Simulation summary

## a-HfO₂ with a surface OH coverage of 6.7 per nm², reaction GaCl3 → GaCl2* + Cl* at a full inhibitor layer of (dimethylamino)trimethylsilane (bound by SiMe3(NMe2) + H* → SiC3H9* + C2H7N; 2.5 per nm²), 1.19 nm² periodic slab model
ωB97M-V//r2SCAN+rVV10 results
remark: not checked against measurements; one patch of a glass that a learned potential made
transition-state energy (relative to the separated reactants): -0.88 eV
activation barrier (from the adsorbed state): 1.21 eV
shift of the transition-state energy by the inhibitor (inhibited less uninhibited surface, each at its best site): 0.84 eV
reaction energy (from the separated reactants to the adsorbed products): -0.89 eV

## W(110), with half a layer of O in threefold hollows (2×1), reaction [C4H9S]* + MoCl5 → Cl* + [C4H9S]MoCl4* at a full inhibitor layer of butanethiol (bound by BuSH → C4H9S* + ½ H2; 5.3 per nm²), less one molecule per cell,, 1.70 nm² cell
rev-vdW-DF2//r2SCAN+rVV10 results
remark: not checked against measurements; the reference layer relaxed to a lower form; the top may be a constrained point on the way into the layer
transition-state energy (relative to the separated reactants): -0.80 eV

## methylated a-SiO₂ (SiOCH model) with 2.8 Si-CH₃ and 1.4 OH per nm², bis(1-dimethylamino-2-propoxo)copper adsorbed, 10 Pa gas pressure, 1.45 nm² cell
transition-state theory on r2SCAN+rVV10 results
remark: not checked against measurements; one patch of a glass that a learned potential made; the slab may have a lower form
log10 of the equilibrium fractional coverage by the intact molecule, ignoring reactions (250 °C): -2.4

## Ru(0001), with a quarter layer of O in hcp hollows (2×2), reaction HfCp(NMe2)3 → Hf(C5H5)(NMe2)2* + NMe2* (HfCp(NMe2)3 = (cyclopentadienyl)tris(dimethylamido)hafnium), 1.01 nm² cell, gas at 10 Pa
transition-state theory on optB88-vdW//r2SCAN+rVV10 results
remark: r2SCAN+rVV10 missed its lab check on sticking probabilities; crowded by its periodic images; the adsorbed molecule has a nearly broken bond; the product can fall back, so it assumes a further step that takes 1 s
log10 of the net rate per site in s⁻¹, ignoring competing reactions (150 °C): 4.1
log10 of the net rate per site in s⁻¹, ignoring competing reactions (250 °C): 4.0
log10 of the net rate per site in s⁻¹, ignoring competing reactions (350 °C): 1.0
log10 of the net rate per site in s⁻¹, ignoring competing reactions (450 °C): -1.7

## clean TiN (100) facet, reaction [C2H5S]* + MoCl5 → Cl* + [C2H5S]MoCl4* at a full inhibitor layer of diethyl sulfide (bound by Et2S → C2H5S* + C2H5*; 2.2 per nm²), 1.78 nm² periodic slab model
rev-vdW-DF2//r2SCAN+rVV10 results
remark: not checked against measurements; in the adsorbed product the ligand only bridges to the surface; other bonds change too
reaction energy (from the separated reactants to the adsorbed products): -2.81 eV

## bare (111) face of copper, tricarbonyl(trimethylenemethane)ruthenium adsorbed on a full inhibitor layer of diethyl sulfide (bound by Et2S → C4H9S* + ½ H2; 2.7 per nm²), less one molecule per cell,, 1.48 nm² periodic slab model
transition-state theory on r2SCAN+rVV10 results
remark: not checked against measurements; the inhibitors move aside, over an unknown barrier; with estimated vibrations
log10 of the prefactor of molecular desorption in s⁻¹ (250 °C): 18.1
log10 of the rate constant of molecular desorption in s⁻¹ (150 °C): 7.5
log10 of the rate constant of molecular desorption in s⁻¹ (250 °C): 9.5
log10 of the rate constant of molecular desorption in s⁻¹ (350 °C): 10.9